DFT results

* Li6Nd(BO3)3 [P21/c]: DFT-r2SCAN electron mass (at 11° from [10−1]) 0.53 m_e, electron mass (at 6° from [101]) 0.78 m_e, electron mass (along b) 1.1 m_e
* Rb3TlCr2O8 [P-3m1]: DFT-r2SCAN electron mass (in the ab plane) 4.3 m_e, electron mass (along c) 6.8 m_e
* Nb2O2(SO4)3 [Pna21]: DFT-r2SCAN electron mass (along a) 2.5 m_e, electron mass (along b) 11 m_e
* C14H12Cl2Cu2N6 [C2/c]: r2SCAN+rVV10 electron mass (at 14° from c) 2.4 m_e, electron mass (at 14° from the normal to the bc plane) 3.5 m_e
* RbLaO2 [R-3m]: DFT-r2SCAN electron mass (in the ab plane) 0.74 m_e, electron mass (along c) 0.64 m_e
* MgZrN2 [R-3m]: DFT-r2SCAN electron mass (in the ab plane) 0.38 m_e, electron mass (along c) 0.41 m_e
* AuInS2 [R-3m]: DFT-r2SCAN electron mass (in the ab plane) 0.28 m_e, electron mass (along c) 0.16 m_e
* Sr2WMoO6 [P21/c]: r2SCAN+U electron mass (at 4° from the normal to the ab plane) 1.7 m_e, electron mass (along b) 5.2 m_e, electron mass (at 4° from a) 5.8 m_e
* CsCrP2Se5S2 [C2]: r2SCAN+rVV10 electron mass (along b) 3.0 m_e, electron mass (at 7° from [10−1]) 3.9 m_e, electron mass (at 8° from [101]) 7.4 m_e
* TiTeSe4 [C2/m]: r2SCAN+rVV10 electron mass (along b) 0.27 m_e, electron mass (at 8° from c) 1.7 m_e, electron mass (at 8° from the normal to the bc plane) 4.6 m_e
* Rb2GaNpCl6 [P-1]: r2SCAN+rVV10 electron mass (at 15° from [101]) 47 m_e
* Cs5SiP3 [Pnma]: r2SCAN+rVV10 electron mass (along b) 1.0 m_e, electron mass (along a) 1.4 m_e, electron mass (along c) 10 m_e
* Li2Sn(OH)6·2H2O [P21/c]: r2SCAN+rVV10 electron mass (along b) 0.51 m_e, electron mass (at 5° from [10−1]) 0.52 m_e, electron mass (at 6° from [101]) 0.53 m_e
* Ag2TeO3 (silver tellurite) [C2/m]: r2SCAN+rVV10 electron mass (at 7° from [101]) 0.72 m_e, electron mass (at 24° from a) 1.1 m_e, electron mass (along b) 1.6 m_e
* RbLuBeF6 [P21/m]: DFT-r2SCAN electron mass (at 2° from [101]) 0.55 m_e, electron mass (along b) 0.56 m_e, electron mass (at 5° from [10−1]) 0.60 m_e
* Ruddlesden-Popper Ba3Zr2S7 [P42/mnm]: r2SCAN+rVV10 electron mass (in the ab plane) 0.24 m_e, electron mass (along c) 40 m_e
* orthorhombic-I zirconia: DFT-r2SCAN electron mass (along c) 1.3 m_e, electron mass (along a) 1.9 m_e, electron mass (along b) 5.3 m_e
* Np2H2TeS [P-3m1]: DFT-r2SCAN electron mass (in the ab plane) 0.49 m_e, electron mass (along c) 2.0 m_e
* Cu3P8S6Cl3 [Pnma]: DFT-r2SCAN electron mass (along b) 2.9 m_e, electron mass (along a) 4.4 m_e, electron mass (along c) 11 m_e
* LiTlMoF6 [C2]: r2SCAN+U electron mass (at 4° from [101]) 4.8 m_e
* Rb2WI2Br4 [I4/mmm]: r2SCAN+U+rVV10 electron mass (in the ab plane) 1.1 m_e
* V3O2F6 [P-1]: r2SCAN+U electron mass (at 22° from a) 4.0 m_e, electron mass (at 19° from [1−10]) 9.4 m_e, electron mass (at 5° from the normal to the ab plane) 48 m_e
* RbUWO6 [Imma]: r2SCAN+U electron mass (along a) 0.63 m_e, electron mass (along c) 1.2 m_e, electron mass (along b) 2.3 m_e
* Cd3PCl3 [P-3m1]: r2SCAN+rVV10 electron mass (in the ab plane) 0.27 m_e, electron mass (along c) 0.30 m_e
* CaMg3GeN4 [Cm]: DFT-r2SCAN electron mass (along b) 0.21 m_e, electron mass (at 7° from the normal to the ab plane) 0.28 m_e, electron mass (at 7° from a) 0.38 m_e
* Cs2NaAsS4 [C2/m]: r2SCAN+rVV10 electron mass (along b) 0.45 m_e, electron mass (at 2° from the normal to the bc plane) 2.9 m_e, electron mass (at 2° from c) 5.4 m_e
* Ca2IBr3 [R-3m]: r2SCAN+rVV10 electron mass (in the ab plane) 0.72 m_e, electron mass (along c) 0.76 m_e
* dugganite-type Pb3Zn3V2TeO14: DFT-r2SCAN electron mass (in the ab plane) 0.74 m_e, electron mass (along c) 0.58 m_e
* Li3IO4 [Pmn21]: DFT-r2SCAN electron mass (along c) 0.81 m_e, electron mass (along a) 1.8 m_e, electron mass (along b) 5.9 m_e
* NaCeBr4 [C2/m]: r2SCAN+rVV10 electron mass (along b) 8.4 m_e
* Li4Y3AsS8 [R-3m]: DFT-r2SCAN electron mass (in the ab plane) 0.45 m_e, electron mass (along c) 0.70 m_e
* C10H10N4O6Zn [P21/c]: r2SCAN+rVV10 electron mass (at 18° from c) 1.8 m_e, electron mass (at 18° from the normal to the bc plane) 3.2 m_e, electron mass (along b) 4.9 m_e